Bi₂GeTe₄, freestanding sheet, biaxial in-plane strain ε = +1%
functional: r²SCAN
remark: doubtful
CBM depth below vacuum: 4.8 eV

MoTe₂, freestanding sheet
functional: RPBE
CBM depth below vacuum: 3.8 eV

GaSe, freestanding sheet
functional: rSCAN
CBM depth below vacuum: 3.7 eV

InSbTe₃, freestanding sheet
functional: PBEsol
remark: doubtful
CBM depth below vacuum: 4.5 eV

SSeW, freestanding sheet, biaxial in-plane strain ε = -2%
functional: r²SCAN
remark: doubtful
CBM depth below vacuum: 4.0 eV

S₂Zr, freestanding sheet
functional: PBE
CBM depth below vacuum: 5.3 eV

PtS₂, freestanding sheet
functional: PBEsol
CBM depth below vacuum: 4.6 eV

OPb, freestanding sheet
functional: WC
CBM depth below vacuum: 2.0 eV

MoS2, sheet, +1.6% uniaxial strain in its plane, at right angles to a shortest lattice vector, other dimensions held
functional: HSE06
CBM depth below vacuum: 4.3 eV

AlGaSe₂Te₂Tl₂, freestanding sheet
functional: PBEsol
remark: doubtful
CBM depth below vacuum: 4.7 eV

ordered W₀.₅Mo₀.₅S₂, freestanding sheet
functional: PBEsol
CBM depth below vacuum: 4.0 eV

InS, freestanding sheet, biaxial in-plane strain ε = +1.5%
functional: PBEsol
CBM depth below vacuum: 4.7 eV

ordered Mg₀.₅Cd₀.₅Cl₂, freestanding sheet
functional: HSE06@PBE
CBM depth below vacuum: 3.4 eV

GeSb2SeTe3, sheet, -0.5% biaxial strain in its plane
functional: HSE06@PBE
remark: doubtful
CBM depth below vacuum: 4.1 eV

AuBr, freestanding sheet
functional: LDA
CBM depth below vacuum: 3.6 eV

Bi₄GeSe₈Sn, freestanding sheet
functional: PW91
CBM depth below vacuum: 5.0 eV